With r2SCAN+rVV10//rev-vdW-DF2, we obtain for AlClF(a) → AlF(a) + Cl(a) on RuAl(110)-Al/Ru (remark: this method puts whole depositions too far uphill; the slab's lower magnetic state isn't used) a reaction energy relative to isolated adsorbed species, without coadsorbate interactions of -0.18 eV. With r2SCAN+rVV10//rev-vdW-DF2, we obtain for the reaction Ta(cyclo[CCHCHCHCH])(CO)4* → Ta(CO)4* + cyclo[CCHCHCHCH]* on N-terminated ε-TaN(10-11) (remark: this method puts whole depositions too far uphill; an adsorbate's ring lies on the surface, and has nearly left its metal) a reaction energy relative to isolated adsorbed species, without coadsorbate interactions of -1.45 eV. With r2SCAN+rVV10//rev-vdW-DF2, we obtain for MoCl5* + H* → MoCl4* + HCl* over the Mo/Si-terminated (110) face of tetragonal MoSi2 (remark: this method puts whole depositions too far uphill) a reaction energy relative to isolated adsorbed species, without coadsorbate interactions of 0.59 eV. Calculations on the etch step XeF2(g) → F (on 1 Si) + XeF (on 1 C) (XeF2 breaking its Xe-F bond) on bare 4H-SiC (11-20) slab (simulation cell with a 1.07 nm² cross-section parallel to the surface) with HSE06-D3(BJ)//r2SCAN+rVV10 (remark: not checked against measurements) yield an E(product) − E(separated reactants) of -4.25 eV. With HSE06-D3(BJ)//r2SCAN+rVV10, we obtain for the etch step (*Ge)2GeF2 + H(g) → (*Ge)GeHF2 + *Ge• (H• breaking the Ge-Ge back bond; once the site has reacted with 1 F2) on F/Ge(111) at a coverage of one F on every top-layer Ge atom (computational cell spanning 1.25 nm² in the surface plane) (remark: not checked against measurements; an adsorbed atom starts beneath the surface) an E(product) − E(separated reactants) of -1.33 eV and a reaction energy from separated reactants to product at the most favorable site found of -1.48 eV. With r2SCAN+rVV10//rev-vdW-DF2, we obtain for PF2O* dissociation to PF2* + O* at the (100) surface of rhodium (remark: not checked against measurements) a reaction energy relative to isolated adsorbed species, without coadsorbate interactions of 0.38 eV. With rev-vdW-DF2, we obtain for the reaction Al(iPr-amd)I* → AlI* + iPr-amd* on Al/Cu-terminated η2-CuAl(001) (axes b < c < a) (iPr-amd: N,N'-diisopropylacetamidinate) (remark: this method puts whole depositions too far uphill) a reaction energy relative to isolated adsorbed species, without coadsorbate interactions of 0.21 eV. With r2SCAN+rVV10//rev-vdW-DF2, we obtain for the reaction Ni(CH2CHCH2)(Cp)* → Ni(Cp)* + CH2CHCH2* on Al-terminated NiAl(100) (remark: this method puts whole depositions too far uphill) a reaction energy relative to isolated adsorbed species, without coadsorbate interactions of -1.33 eV. Calculations on the reaction SiClCH3* → CH3* + SiCl* on Co/Si-terminated CoSi2(110) with RPBE//rev-vdW-DF2 (remark: not checked against measurements) yield a reaction energy relative to isolated adsorbed species, without coadsorbate interactions of -0.22 eV. Calculations on the etch step (*N)SiF3 + HF(g) → *NH + SiF4(g) (HF breaking the last Si-N back bond; once the site has reacted with 2 HF; the site also has a dative bond to *NH2) on amorphous Si3N4 with 4.3 NH2 and 4.3 NH per nm² (at the Si that starts bonded to F at 1.61, F at 1.61, F at 1.63, N at 1.73 and N at 2.15 Å, whose 1.73 Å bond breaks, 1.16 nm² cell) with rev-vdW-DF2//r2SCAN+rVV10 (remark: not checked against measurements; its edge-sharing tetrahedra may be unusually reactive; one patch of a glass that a learned potential made; one site of one small amorphous model; the surface is metastable, as it has a lower form) yield an E_rxn (non-interacting products minus non-interacting reactants) of -0.45 eV, a ΔE (separated reactants → adsorbed products) of -1.04 eV and a desorption energy of the gas-phase product of 0.60 eV. With RPBE//r2SCAN+rVV10, we obtain for the etch step (*NH)2(*O)SiF + HF(g) → (*NH)2SiF2 + *OH (HF breaking the Si-O back bond, with a neighbouring group of the surface as the proton's relay) on amorphous Si2N2O with 1.7 NH2, 3.4 OH and 3.4 NH per nm² (at the Si that starts bonded to F at 1.59, O at 1.64, N at 1.69 and N at 1.71 Å, whose 1.64 Å bond breaks, 1.18 nm² cell) (remark: not checked against measurements; its edge-sharing tetrahedra may be unusually reactive; one patch of a glass that a learned potential made; one site of one small amorphous model; the surface is metastable, as it has a lower form) an E(product) − E(separated reactants) of -0.39 eV. Calculations on the reaction Hf(CH3O)(MeCp)* → Hf(CH3O)* + (MeCp)* on Si-terminated HfSi(210) (axes b < c < a) with RPBE//rev-vdW-DF2 (remark: this method puts whole depositions too far uphill) yield a reaction energy relative to isolated adsorbed species, without coadsorbate interactions of 1.69 eV. With r2SCAN+rVV10, we obtain for the reaction Ti-O + HBr → Ti-Br + H-O of one molecule with one Ti-O bond in TiO2 in the amorphous state (one bond chosen for a low-lying TS, d(Ti–O) = 1.92 Å, ∠Ti–O–Ti = 101° and 131° from this bond, 5 O on the attacked Ti, 3 Ti on the leaving O) (remark: this method missed its lab check on reaction energies; a learned potential made the glass; other bonds change too; the search is unsure in glasses with a metal; the molecule falls apart with no barrier; the attacked bond doesn't fully break) a reaction energy ΔE referenced to the isolated molecule and the bare glass, negative if favorable of 0.07 eV. Calculations on the reaction SiH* → H* + Si* on Si/Ti-terminated Ti5Si3(0001) with RPBE//rev-vdW-DF2 (remark: not checked against measurements; the program warned about an electronic state) yield a reaction energy relative to isolated adsorbed species, without coadsorbate interactions of -0.83 eV. With r2SCAN+rVV10, we obtain for the reaction Si-Si + CH3OH → Si-OCH3 + H-Si of one molecule with one Si-Si bond in hydrogenated a-SiC containing 42 atom % H (Si40C44H60 supercell) (representative site, bond length 2.47 Å, first shell of attacked Si: 3 C + 1 Si, first shell of leaving Si: 3 C + 1 Si at 101°, 110°, 119° to the bond) (remark: this method missed its lab check on reaction energies; the glass is a bond-switching model) a reaction energy ΔE referenced to the isolated molecule and the bare glass, negative if favorable of 0.42 eV. With r2SCAN+rVV10//rev-vdW-DF2, we obtain for the reaction Hacac* → acac* + H* on Ni/Si-terminated NiSi(010) (axes b < a < c) (Hacac: acetylacetone (enol), acac: acetylacetonate) (remark: not checked against measurements) a reaction energy relative to isolated adsorbed species, without coadsorbate interactions of -1.13 eV. With rev-vdW-DF2, we obtain for the elementary step CH3OH* → CH3O* + H* on the Ir(111) surface precovered by 2.5 Me-amd nm⁻² (1.61 nm² cell, Me-amd: N,N'-dimethylacetamidinate) (remark: not checked against measurements) a reaction energy relative to isolated adsorbed species, without coadsorbate interactions of 0.12 eV. Calculations on the reaction Ru(C6H6)(chd)* + O* → Ru(cyclo[CCHCHCHCHCH])(chd)* + OH* on Ru(10-11) (chd: 1,3-cyclohexadiene) with optB88-vdW//rev-vdW-DF2 (remark: this method puts whole depositions too far uphill; an adsorbate's ring lies on the surface, and has nearly left its metal) yield a reaction energy relative to isolated adsorbed species, without coadsorbate interactions of -2.47 eV. With r2SCAN+rVV10//rev-vdW-DF2, we obtain for the transfer of one hydrogen atom from AlH(CH3)2* to the surface, leaving Al(CH3)2*, on Al/Sc-terminated Al3Sc(111) with Sc preadsorbed at an areal density of 10.3 nm⁻² (1.16 nm² of surface per periodic cell) (remark: this method puts whole depositions too far uphill; the program warned about an electronic state; it may split as it lands; may include the slab's own magnetism) a reaction energy relative to isolated adsorbed species, without coadsorbate interactions of -0.53 eV. Calculations on the reaction Al(C2H5)2Cl* → Al(C2H5)2* + Cl* on Al-terminated Ni2Al3(10-11) with r2SCAN+rVV10//rev-vdW-DF2 (remark: this method puts whole depositions too far uphill) yield a reaction energy relative to isolated adsorbed species, without coadsorbate interactions of -0.31 eV. Calculations on the reaction Si-Si + HCl → Si-Cl + H-Si of one molecule with one Si-Si bond in amorphous SiO_x network with stoichiometry x = 1.75 (represented by Si40O70) (representative site, bond length 2.29 Å, first shell of attacked Si: 3 O + 1 Si, first shell of leaving Si: 3 O + 1 Si at 108°, 109°, 111° to the bond) with rev-vdW-DF2 on r2SCAN+rVV10 geometries (remark: the same calculation in r2SCAN+rVV10 missed its lab check on reaction energies; the glass is a bond-switching model) yield a reaction energy ΔE referenced to the isolated molecule and the bare glass, negative if favorable of 0.66 eV. With optB88-vdW//rev-vdW-DF2, we obtain for the reaction CuCl* → Cu* + Cl* on Al-terminated θ-CuAl2(001) precovered with 5.5 Cu per nm² (1.46 nm² cell) (remark: this method puts whole depositions too far uphill; an adsorbed state may be short-lived; the surface itself rearranges; the layer has a lower arrangement that the search missed) a reaction energy relative to isolated adsorbed species, without coadsorbate interactions of -0.59 eV. Calculations on HCN* → CN* + H* on the Al-terminated D0₂₃ ZrAl3(110) surface with rev-vdW-DF2 (remark: not checked against measurements) yield a reaction energy relative to isolated adsorbed species, without coadsorbate interactions of 0.35 eV. Calculations on the reaction Al(CH3)3* → Al(CH3)2* + CH3* on the Al/Rh termination of RhAl(110) precovered by Cl at 5.9 per nm² (1.01 nm² of surface per periodic cell) with r2SCAN+rVV10//rev-vdW-DF2 (remark: this method puts whole depositions too far uphill; the layer rearranges into a higher form than its reference, and a lower one may exist) yield a reaction energy relative to isolated adsorbed species, without coadsorbate interactions of -0.37 eV. With PBE0-D3(BJ) on r2SCAN+rVV10 geometries, we obtain for the reaction Si-Si + HCl → Si-Cl + H-Si of one molecule with one Si-Si bond in silicon-rich hydrogenated amorphous silicon nitride (SiN:H) with 13% H (modelled as Si52N56H16) (mean over 3 typical bonds) (remark: the same calculation in r2SCAN+rVV10 missed its lab check on reaction energies; the glass is a bond-switching model; many such bonds gave no path; at some sites the attacked bond doesn't fully break) a reaction energy ΔE referenced to the isolated molecule and the bare glass, negative if favorable of 0.65 eV. With HSE06-D3(BJ)//r2SCAN+rVV10, we obtain for the ligand transfer O* + PCl3 → O-PCl2* + Cl*, which hands Cl to a top Zr atom (originally bonded to 6 O) on clean m-ZrO2(-111) (simulation cell with a 1.33 nm² cross-section parallel to the surface) (remark: not checked against measurements; the ligand ends on another atom) a reaction energy from the separated reactants to the product, at the best site found of -3.17 eV. With r2SCAN on r2SCAN+rVV10 geometries, we obtain for the reaction In-O + HBr → In-Br + H-O of one molecule with one In-O bond in In2O3 in the amorphous state (for cleavage of one 2.07 Å bond chosen for its low transition- and final-state energies, with attack on In bound to 5 O and the leaving O bridging 3 In at 93° and 115° to the cleaved bond) (remark: the same calculation in r2SCAN+rVV10 missed its lab check on reaction energies; a learned potential made the glass; other bonds change too; the search is unsure in glasses with a metal; the molecule splits at another bond first; the attacked bond doesn't fully break) a reaction energy ΔE referenced to the isolated molecule and the bare glass, negative if favorable of 0.07 eV. With r2SCAN+rVV10, we obtain for the reaction F* + SiF3* → SiF4 (ligand's removal by a reducing agent's fragment; following SiF4 → SiF3* + F*; the grafted Si is bonded to two Cu of the surface) on bare Cu(111) surface (cell cross-section 0.88 nm² parallel to the surface) (remark: not checked against measurements) a reaction energy to the separated products of -0.48 eV and a reaction energy, final state = products on the surface before desorption of 0.17 eV. Calculations on the reaction Si-O + HF → Si-F + H-O of one molecule with one Si-O bond in Na2Si2O5 in the amorphous state (at a typical Si–O–Si linkage of 162°, breaking bond 1.61 Å, target Si bonded to 4 O, leaving O to 2 Si) with r2SCAN+rVV10 (remark: this method missed its lab check on reaction energies; a learned potential made the glass; other bonds change too; the search is unsure in glasses with a metal) yield a reaction energy ΔE referenced to the isolated molecule and the bare glass, negative if favorable of -0.24 eV. Calculations on the reaction Si-O + H2 → Si-H + H-O of one molecule with one Si-O bond in amorphous Zn2SiO4 (at one 1.65 Å bond picked for a low product, with the attacked Si bonded to 4 O, and the leaving O to 1 Si and 2 Zn at angles of 91° and 111° to the bond) with r2SCAN+rVV10 (remark: this method missed its lab check on reaction energies; a learned potential made the glass; other bonds change too; the search is unsure in glasses with a metal; reducing the cations instead may be far more favourable) yield a reaction energy ΔE referenced to the isolated molecule and the bare glass, negative if favorable of 0.22 eV. With RPBE//r2SCAN+rVV10, we obtain for the reaction O-In(NMe2)2* + H2O → O-In(NMe2)(OH)* + HNMe2 (co-reactant's ligand exchange; following O-H* + In(NMe2)3 → O-In(NMe2)2* + HNMe2; the grafted In is bonded to one O and two OH of the surface) on hydroxylated β-Ga2O3(010), with 5.8 terminal OH and 5.8 bridging OH per nm² (1.37 nm² cell) (remark: not checked against measurements; other bonds change too) a reaction energy with both reactants and products at infinite separation of -0.35 eV and a desorption energy of the gaseous product of 0.05 eV. Calculations on the reaction Ti(CH3CH(CH3)O)4* → TiO(CH3CH(CH3)O)3* + CH3CHCH3* on N/Ti-terminated TiN(100) with RPBE//rev-vdW-DF2 (remark: this method puts whole depositions too far uphill) yield a reaction energy relative to isolated adsorbed species, without coadsorbate interactions of -0.64 eV.